PBE run on tetragonal Ni₅Li₄Ga intermetallic [P4/m, No. 83] (remark: doubtful) finished: density of states within about 0.2 eV of the Fermi level = 0.513 states/eV per atom
LDA run on CdSe, (110) film, about 8 Å thick, with Te for the outermost Se finished: density of states within about 0.2 eV of the Fermi level = 0.273 states/eV per atom
LDA run on orthorhombic Co₃Pd intermetallic [Imm2, No. 44], (100) surface, 5.1 Å film finished: density of states within about 0.2 eV of the Fermi level = 1.316 states/eV per atom, spin polarisation near the Fermi level = -75.79 %, largest spin moment on one atom = 1.913 μB
rev-vdW-DF2 run on trigonal ZrSeTe [P3m1, No. 156] finished: density of states within about 0.2 eV of the Fermi level = 0.262 states/eV per atom, mean Fermi velocity = 4.242 10⁵ m/s
PBEsol run on rhombohedral cobalt nickel silicide (CoNiSi₄) [R-3m, No. 166], (11-20) surface, 7.5 Å film finished: density of states within about 0.2 eV of the Fermi level = 0.386 states/eV per atom
PBE run on tetragonal WGeSi (100) [I4mm, No. 107], 6.6 Å film finished: density of states within about 0.2 eV of the Fermi level = 0.762 states/eV per atom
LDA run on rhombohedral nickel germanide (NiGe) [R-3m, No. 166], (11-20) surface, 8.4 Å film finished: density of states within about 0.2 eV of the Fermi level = 0.570 states/eV per atom
PBE run on tetragonal lanthanum nickel germanide (LaNi₂Ge₂) [I4/mmm, No. 139] finished: density of states within about 0.2 eV of the Fermi level = 0.787 states/eV per atom